Simulation summary

With harmonic transition-state theory on r2SCAN+rVV10//rev-vdW-DF2, we obtain for the reaction Si2H6* → SiH3SiH2* + H* on Si-terminated C54-TiSi2(111) precovered with 3.7 N(CH3)2 per nm² (1.36 nm² cell) (remark: the same calculation in rev-vdW-DF2 missed its lab check on clean surfaces' barriers; the layer rearranges into a higher form than its reference, and a lower one may exist; the barrier may be far too high, as the top wasn't joined to the reactant; no saddle, as the path falls straight to the products) a base-10 logarithm of the per-site reverse rate constant in s⁻¹ at 300 °C and unit coverages of 1.7 and a log10 of the reactive sticking probability at 300 °C, assuming no blocking by the layer of -9.2.